Simulation summary

Within TASK, O vacancy near the amorphous HfO2/amorphous InGa3Zn2O8 interface (distance to interface 1 = 2.0 Å, in a-HfO2, nearest neighbors 3 × Hf, 1 × Zn) (remark: one site in one model; one charge is only metastable; includes a wider rearrangement of the stack; a lower structure may be missing; the same calculation in HSE06 missed its lab check) is found to have a +2/0 trap level above the valence band edge of amorphous InGa3Zn2O8 of 4.06 eV. an O vacancy with added 2 H near the interface of amorphous Al2O3 on amorphous InGa3Zn2O8 (0.4 Å into the amorphous Al2O3 from interface 2) was studied in TASK (remark: one site in one model; the passivant doesn't stay bonded at the defect; includes a wider rearrangement of the stack; an unsure charge correction; the same calculation in HSE06 missed its lab check), where its +4/+2 trap level above the valence band edge of amorphous InGa3Zn2O8 equals 1.69 eV.